crystal  case  theory  remark  result
Sc in the Ru matrix (T = 600 K)  -  r2SCAN  -  free energy of segregation to grain boundaries -0.587 eV; segregation energy at the deepest site -0.907 eV; volume added per dissolved atom 4.903 Å³
largely disordered Pb3Ca on amorphous ZrO2  -  r2SCAN  a learned potential made the glass  work function of the parted electrode 3.004 eV; unrelaxed work of separation 1.753 J/m²
iridium (111)/Ti-terminated pentatitanium trisilicide (10−11) interface  -  r2SCAN+rVV10  this method failed its lab check  work of separation 5.08 J/m²; work of adhesion (at most twice the metal's surface energy) 5.08 J/m²; contact angle 42 degrees
VPd3 in contact with silicon (111)  -  r2SCAN  -  interface energy -0.78 J/m²
zirconium carbide in contact with aluminum phosphide (110)  -  r2SCAN  -  interface energy 1.23 J/m²
Nb2B3 (010) [Cmcm]/chromium germanium telluride (0001) [R-3] stack  -  r2SCAN+rVV10  this method failed a lab check: work of separation  work of separation 1.99 J/m²
P63mc AlN(10-10) on Fm-3m CaO(100)  -  r2SCAN+rVV10 with HSE06 band edges  -  valence offset (film less substrate) 0.93 eV; conduction offset (film less substrate) 1.26 eV
VNi3 on InAs(110)  -  r2SCAN with HSE06 band edges  this method failed its lab check  electron barrier -0.48 eV; hole barrier 0.73 eV
LaRu2 (111) [Fd-3m]/magnesium fluoride (101) [P42/mnm] interface  -  r2SCAN+rVV10 with HSE06 band edges  this method failed a lab check: a barrier's change between two metals on one substrate  electron barrier 1.91 eV; hole barrier 7.72 eV
4H-SiC/a-LuYO3 interface  -  r2SCAN  a learned potential made the glass  insulator density 7.011 g/cm³; insulator's optical permittivity 3.696
β-In0.5Ga1.5O3/β-In0.25Ga1.75O3 heterojunction, pseudomorphic on β-In0.25Ga1.75O3(001)  -  a dielectric-dependent hybrid+SOC  this method failed a lab check: barrier for holes  hole barrier from the first layer into the second 0.053 eV
Ni(111) on Al-ended Ti2AlC(0001) (211 MAX structure)  -  r2SCAN+rVV10  -  spacing 1.94 Å
AlAs0.625P0.375/In0.1875Al0.8125P heterojunction, pseudomorphic on AlAs(001)  -  HSE06+SOC  -  electron barrier from the first layer into the second -0.075 eV; hole barrier from the first layer into the second 0.177 eV; theoretical first layer's gap 1.911 eV; theoretical second layer's gap 2.013 eV
Ia-3 Lu2O3(110) on Fm-3m Au(110)  -  r2SCAN+rVV10  an idealized interface; this method failed its lab check  inverse interface capacitance with frozen ions 0.3 m²/F; added equivalent oxide thickness with frozen ions 0.1 Å
antimony selenide (100) [Pnma]/titanium cobalt antimonide (110) [F-43m] stack  -  r2SCAN+rVV10  -  work of separation 1.77 J/m²; shortest distance across 2.40 Å; interface dipole 0.35 eV
monolayer tungsten diselenide/a-Er0.7Al0.3O0.91N0.39 interface  -  dielectric-dependent PBE0  a learned potential made the glass; this method failed its lab check; 4f levels left out  theoretical insulator gap 4.046 eV
gallium nitride/a-Zr0.6Sn0.4O2 interface  -  dielectric-dependent PBE0  a learned potential made the glass  theoretical insulator gap 4.631 eV
titanium monosilicide (210) [Pnma]/zirconium germanate (001) [I41/a] stack  -  r2SCAN+rVV10  this method failed a lab check: work of separation  work of separation 1.33 J/m²
S_Si at the graded SiO2/Si(001) interface  1.69×10¹⁴ atoms/cm²  r2SCAN  another sort of site lies lower; energies inside the oxide are probably several eV too high; a lone dopant may differ; an idealized interface; this method failed its lab check  energy relative to the main interface site (in place of Si, in the interior of SiO2) 8.31 eV; energy relative to the main interface site (in place of O, in the interior of SiO2) -1.26 eV
beryllium selenide (100) [F-43m]/phosphorus pentoxide (100) [Pnma] heterojunction  -  r2SCAN+rVV10 with HSE06 band edges  -  valence offset (film less substrate) 6.29 eV; conduction offset (film less substrate) 2.02 eV
InGaAs2 (001) [P-4m2] [zincblende (100)]/magnesium silicon arsenide (001) [I-42d] heterojunction, fit 2  -  r2SCAN+rVV10  not checked against measurements  valence offset (film less substrate) 0.46 eV; conduction offset (film less substrate) -0.75 eV
yttrium disilicide (10-10) [P6/mmm]/silicon carbide (110) [F-43m] interface  -  r2SCAN+rVV10 with HSE06 band edges  this method failed a lab check: a barrier's change between two metals on one substrate  electron barrier 0.55 eV; hole barrier 1.67 eV
tantalum disilicide in contact with germanium (111)  -  r2SCAN with HSE06 band edges  -  electron barrier 0.61 eV; hole barrier 0.05 eV
ruthenium (0001) [P63/mmc]/AlGaAs2 (100) [P-4m2] [zincblende (110)] interface  -  r2SCAN+rVV10 with HSE06 band edges  this method failed a lab check: a barrier's change between two metals on one substrate  electron barrier 0.53 eV; hole barrier 1.22 eV
tungsten diphosphide in contact with cadmium selenide (000-1)  -  r2SCAN  -  interface energy 1.44 J/m²
MgCu2 in contact with 6H-SiC (000-1)  -  r2SCAN with HSE06 band edges  this method failed its lab check  electron barrier 1.54 eV; hole barrier 1.37 eV
FeNi3 (110) [Pm-3m]/hafnium oxide (10-1) [P21/c] stack  -  r2SCAN+rVV10  -  shortest distance across 1.80 Å; interface dipole 0.18 eV
P in place of Si at the interface of SiO2 on Si(001), model with a dimer  0.84×10¹⁴ per cm²  r2SCAN  an idealized interface; this method failed its lab check  segregation energy (from the interior of Si) -0.31 eV
SrMg2Sb2 (0001) [P-3m1]/RbErS2 (0001) [R-3m] stack  -  r2SCAN+rVV10  -  work of separation 0.18 J/m²; shortest distance across 3.66 Å; interface dipole 0.85 eV
In0.75Ga0.25P/In0.6875Ga0.3125As on InP(001)  -  HSE06+SOC  -  electron barrier from the first layer into the second -0.456 eV; hole barrier from the first layer into the second -0.404 eV; theoretical first layer's gap 1.337 eV; theoretical second layer's gap 0.477 eV
RuGa in contact with zinc oxide (000-1)  -  r2SCAN  -  interface energy 1.49 J/m²
gold in titanium  -  r2SCAN  -  slope of the stacking-fault energy -19.159 mJ/m² per at.%; stacking-fault energy of the pure metal 349.498 mJ/m²; volume added per dissolved atom -1.833 Å³